Computed values

ordered PbSe0.75S0.25 (#221), In_Pb (next to 6 Se), on 1 of 16 sublattice sites; mBJ; calculated energy gap between occupied and unoccupied states 0.000 eV